Simulation summary

DFT-HSE06 run on AuSnSb2 in I-42d finished: electronic density of states near the Fermi level (within about 0.4 eV) = 0.395 states/eV per atom
DFT-r2SCAN run on tetragonal RhCoRu2Hf8 in I4/mmm finished: electronic density of states near the Fermi level (within about 0.4 eV) = 0.815 states/eV per atom, spin polarization near EF = -4.45 %, maximum atom-resolved spin moment = 1.482 Bohr magnetons, enthalpy of mixing ΔH_mix from the P4/mmm end members Hf4RuRh and Hf4RuCo = 0.994 meV/atom
HISS run on monoclinic Ag2Au2Mg3 in C2/m, Zn-on-Mg substitution (next to 2 Ag, 6 Au and 6 Mg), 1 in 12 finished: electronic density of states near the Fermi level (within about 0.4 eV) = 0.222 states/eV per atom
HSEsol run on orthorhombic ordered Sc2PSe0.75S0.25 in Fmm2 finished: electronic density of states near the Fermi level (within about 0.4 eV) = 0.296 states/eV per atom
DFT-PBEsol run on tetragonal Au2Pd9Mn in P4/mmm finished: electronic density of states near the Fermi level (within about 0.4 eV) = 1.121 states/eV per atom, maximum atom-resolved spin moment = 3.906 Bohr magnetons
HSE12s run on orthorhombic Nb4BaO6 in Cmmm finished: electronic density of states near the Fermi level (within about 0.4 eV) = 0.162 states/eV per atom
DFT-r2SCAN run on trigonal Au6Sr2Ge3 in P31m finished: electronic density of states near the Fermi level (within about 0.4 eV) = 0.374 states/eV per atom
DFT-r2SCAN run on tetragonal In4Hf3 in P4/mbm finished: electronic density of states near the Fermi level (within about 0.4 eV) = 0.621 states/eV per atom
DFT-PBEsol run on Zr6RuSe2 in P-62m finished: electronic density of states near the Fermi level (within about 0.4 eV) = 0.786 states/eV per atom, Voigt–Reuss–Hill shear modulus = 60.61 GPa, modulus of elasticity (Hill average) = 157.8 GPa, elastic stiffness constant C11 = 205.4 GPa, elastic stiffness constant C12 = 87.36 GPa, elastic stiffness constant C13 = 104.2 GPa
TM run on tetragonal Ga4CuAg in P4/mmm finished: electronic density of states near the Fermi level (within about 0.4 eV) = 0.306 states/eV per atom
optB88-vdW run on MgHfSb in Fmmm finished: electronic density of states near the Fermi level (within about 0.4 eV) = 0.445 states/eV per atom
DFT-r2SCAN run on tetragonal ordered SrPd2Ge1.5Si0.5 in P-4m2, neutral antisite Ge on the Pd sublattice (site 2 of 3), 30-atom cell finished: electronic density of states near the Fermi level (within about 0.4 eV) = 0.415 states/eV per atom
DFT-HSE06 run on orthorhombic Ti2ZrN4 in Cmcm, Sb-on-Ti substitution, 1 in 12 finished: electronic density of states near the Fermi level (within about 0.4 eV) = 0.050 states/eV per atom
rMS-RPBEl run on rhombohedral InNi8Ca3 in R3m, neutral vacant Ni site (site 1 of 4), 36-atom cell finished: electronic density of states near the Fermi level (within about 0.4 eV) = 0.858 states/eV per atom
DFT-PBEsol run on cubic CrFrN2 in Fd-3m, Mn-on-Cr substitution, 1 in 8 finished: electronic density of states near the Fermi level (within about 0.4 eV) = 0.413 states/eV per atom
LAK run on trigonal Mo3Nb2HfN6 in P312, W-on-Nb substitution (site 2 of 2), 1 in 6 finished: electronic density of states near the Fermi level (within about 0.4 eV) = 0.382 states/eV per atom
mTASK run on Y5Ge3 in P63/mcm, Cd substituting for Ge, 1 in 12 finished: electronic density of states near the Fermi level (within about 0.4 eV) = 0.405 states/eV per atom
DFT-PBEsol run on monoclinic Bi2AgIrO8 in P2/m, Se-on-Bi substitution, 1 in 4 finished: electronic density of states near the Fermi level (within about 0.4 eV) = 0.480 states/eV per atom
DFT-HSE06 run on ZrMoAl6 in P4/mmm, Hf substituting for Zr, 1 in 4 finished: electronic density of states near the Fermi level (within about 0.4 eV) = 0.198 states/eV per atom
DFT-PBEsol run on monoclinic ordered Hf0.5Zr1.5TaN3 in Cm, neutral antisite Zr on the Ta sublattice (site 2 of 2), 36-atom cell finished: electronic density of states near the Fermi level (within about 0.4 eV) = 0.322 states/eV per atom
WC run on hexagonal Ir2Y in P6_3/mmc finished: electronic density of states near the Fermi level (within about 0.4 eV) = 0.608 states/eV per atom
rVV10 run on orthorhombic tin monosulfide (SnS) in Amm2 finished: electronic density of states near the Fermi level (within about 0.4 eV) = 0.062 states/eV per atom
DFT-PBEsol run on Y6CoBr10 in P-1 finished: electronic density of states near the Fermi level (within about 0.4 eV) = 0.333 states/eV per atom, spin polarization near EF = -16.60 %, maximum atom-resolved spin moment = 0.059 Bohr magnetons
MS0 run on cubic Al4TaHf in F-43m, Zr-on-Hf substitution, 1 in 4 finished: electronic density of states near the Fermi level (within about 0.4 eV) = 0.446 states/eV per atom